DFT (r2SCAN) predicts that diffusion of the interstitial N along the coincidence interface of Al-terminated θ-CuAl2(001) with N-terminated WC-type TaN(0001) (3:15 surface unit cells, twist angle 15°, in-plane strain in TaN of 0.1% and -3.7%) (remark: this method missed its lab check; an idealized interface; some host atoms leave their sites in the lowest form) has a segregation energy relative to the same defect in bulk CuAl2 (negative = favourable) of -0.21 eV.
DFT (r2SCAN) gives diffusion of the interstitial N along the (101)[010] symmetric tilt grain boundary in θ-CuAl2 (remark: not checked against measurements; a lower structure of the clean boundary exists) a segregation energy relative to the same defect in bulk CuAl2 (negative = favourable) of -0.51 eV.